Relaxed structures from a DFT study of C on Al's site next to Ca on Al's site in Al2O3 (R-3c)

They can include metastable forms, forms that only their symmetry keeps from distorting, and reference structures, such as a clean host or a free molecule. Many lattices were held, and may come from another functional. Learned potentials proposed many of the starting structures, and made any amorphous part.

A supercell with the defect (74 Al, 1 C, 1 Ca and 114 O atoms, charge -2), relaxed in r2SCAN:
190
Lattice="4.7596 10.9917 -4.3321 7.1393 -9.6178 -4.3321 -11.8989 -1.374 -4.3321" pbc="T T T"
Al 0.022 0.028 -11.078
Al 0.033 -2.722 -10.597
Al -2.337 1.355 -10.629
Al 2.406 1.389 -10.589
O -0.915 -4.115 -9.769
O -3.218 -0.049 -9.781
O -0.713 1.264 -9.757
O -3.021 2.855 -9.783
O 1.65 2.864 -9.752
O -3.14 -5.379 -9.692
O -3.12 -2.857 -9.744
O 1.674 -2.85 -9.702
O -0.698 -1.263 -9.746
O 4.037 -1.266 -9.736
O 1.468 0.012 -9.734
O 6.222 -0.004 -9.733
O 4.04 1.261 -9.727
O -0.903 4.137 -9.749
O -3.1 5.379 -9.743
Al -4.624 2.752 -8.996
Al -4.77 -5.498 -8.901
Al -0.009 -5.5 -8.89
Al -2.319 -1.414 -8.908
Al 2.391 -1.365 -8.896
Al 7.135 -1.374 -8.905
Al 0.017 2.752 -8.912
Al -2.384 6.879 -8.904
Al 4.753 2.753 -8.825
Al -4.592 -0.026 -8.504
Al -4.747 -8.232 -8.436
Al -2.395 -4.151 -8.414
Al 2.376 -4.111 -8.425
Al 0.022 -0.004 -8.429
Al 4.753 0.011 -8.42
Al 9.537 -0.01 -8.43
Al -2.356 4.128 -8.429
Al 2.394 4.124 -8.412
Al -4.767 8.25 -8.41
C -6.763 1.272 -8.154
Ca -7.138 4.035 -8.088
O -6.352 0.017 -7.691
O -3.837 -9.598 -7.581
O -6.389 -8.353 -7.595
O -1.651 -8.352 -7.577
O -4.037 -6.749 -7.571
O 0.723 -6.749 -7.575
O -6.218 -5.476 -7.578
O 3.278 -5.504 -7.605
O -4.048 -4.212 -7.564
O 0.736 -4.233 -7.594
O 5.454 -4.229 -7.588
O -1.643 -2.654 -7.587
O -6.411 -2.571 -7.592
O 3.112 -2.642 -7.571
O 7.808 -2.61 -7.571
O -3.812 -1.384 -7.585
O 0.921 -1.381 -7.574
O 5.66 -1.36 -7.564
O 10.435 -1.383 -7.578
O -1.618 -0.136 -7.579
O 3.095 -0.127 -7.586
O 7.875 -0.112 -7.591
O -3.904 1.439 -7.63
O 0.72 1.48 -7.594
O 5.489 1.471 -7.56
O 10.266 1.487 -7.593
O -6.091 2.245 -7.57
O -1.447 2.749 -7.59
O 3.278 2.722 -7.603
O 8.095 2.747 -7.61
O -4.076 3.955 -7.614
O 0.725 4.015 -7.59
O 5.492 4.007 -7.559
O -1.653 5.608 -7.585
O 3.098 5.633 -7.604
O -3.807 6.878 -7.575
O 0.907 6.875 -7.588
O -1.646 8.142 -7.582
O -6.416 8.218 -7.594
O -1.466 -5.468 -7.535
O -6.279 5.86 -7.544
O -4.048 9.708 -7.533
Al -7.114 -6.867 -6.757
Al 2.372 1.376 -6.75
Al 7.15 1.377 -6.806
Al -2.365 -6.881 -6.743
Al 2.358 -6.887 -6.748
Al 0.006 -2.762 -6.734
Al 4.749 -2.75 -6.736
Al -4.775 -2.727 -6.731
Al 9.456 -2.744 -6.711
Al -2.329 1.352 -6.732
Al -4.725 5.497 -6.732
Al -0.001 5.499 -6.738
Al 4.744 5.486 -6.667
Al -2.378 9.642 -6.742
Al -4.743 -5.482 -6.255
Al -0.001 -5.52 -6.253
Al 4.746 -5.499 -6.262
Al 2.367 -1.373 -6.257
Al 7.123 -1.367 -6.262
Al -9.457 2.69 -6.252
Al -0.006 2.754 -6.267
Al -2.381 6.886 -6.259
Al 2.387 6.866 -6.259
Al 7.141 6.856 -6.264
Al 2.362 -9.61 -6.244
Al -2.369 -1.385 -6.249
Al -7.191 -1.295 -6.19
Al -4.759 2.597 -6.203
Al 4.75 2.755 -6.032
O 3.789 1.28 -5.464
O 1.613 2.613 -5.451
O 6.599 2.635 -5.509
O -5.523 4.191 -5.513
O 3.875 4.249 -5.54
O 6.309 5.43 -5.488
O 4.031 6.837 -5.492
O 4.031 -9.742 -5.41
O 1.646 -8.131 -5.387
O 6.402 -8.135 -5.428
O -0.922 -6.872 -5.395
O 3.833 -6.863 -5.419
O -3.111 -5.601 -5.413
O 1.652 -5.605 -5.415
O 6.383 -5.602 -5.403
O -5.5 -4 -5.418
O -0.717 -4.011 -5.417
O 4.027 -4.01 -5.42
O 1.464 -2.756 -5.417
O -8.059 -2.747 -5.411
O -3.307 -2.749 -5.42
O 6.203 -2.736 -5.403
O -10.249 -1.483 -5.417
O -5.493 -1.469 -5.439
O -0.722 -1.497 -5.417
O 4.019 -1.499 -5.412
O -3.085 0.09 -5.4
O 1.631 0.09 -5.411
O 6.428 0.123 -5.414
O -10.468 1.373 -5.41
O -0.916 1.367 -5.419
O -3.091 2.616 -5.422
O -7.902 2.728 -5.359
O -0.768 4.236 -5.448
O -3.308 5.481 -5.431
O 1.405 5.51 -5.435
O -0.754 6.768 -5.411
O 1.645 8.35 -5.417
O 6.431 8.363 -5.426
O 3.838 9.623 -5.418
O -7.906 0.043 -5.309
O -5.559 1.354 -5.26
Al 4.758 -8.24 -4.598
Al -2.374 -4.125 -4.572
Al 2.381 -4.128 -4.571
Al -9.517 0.009 -4.555
Al 0 -0.012 -4.568
Al 4.745 -0.031 -4.598
Al -2.39 4.105 -4.578
Al 2.3 4.115 -4.566
Al 4.773 8.236 -4.588
Al -4.748 -0.019 -4.525
Al -7.133 1.381 -4.299
Al 2.366 -6.865 -4.088
Al -4.761 -2.751 -4.092
Al 0.004 -2.765 -4.08
Al 4.76 -2.735 -4.087
Al -2.383 1.359 -4.081
Al 2.363 1.394 -4.079
Al -0.029 5.498 -4.088
O 3.145 -5.38 -3.275
O 0.939 -4.13 -3.251
O -1.666 -2.841 -3.279
O -1.456 -0.014 -3.251
O 2.961 2.888 -3.294
O 0.769 4.085 -3.295
O 3.123 -2.85 -3.248
O -4.027 -1.279 -3.248
O 0.738 -1.276 -3.247
O -6.203 -0.008 -3.223
O 3.328 0.026 -3.24
O -3.986 1.244 -3.185
O 0.706 1.239 -3.25
O -1.68 2.852 -3.248
O 2.768 5.376 -3.204
Al -2.382 -1.38 -2.406
Al 2.39 -1.368 -2.396
Al -0.016 2.742 -2.416
Al 0.004 -0.003 -1.925
